{"formula": "Mo₂SSe₃", "sg": "No. 156", "xc": "PBE+D3(BJ)", "theoretical minimum direct band gap [eV]": 0.944}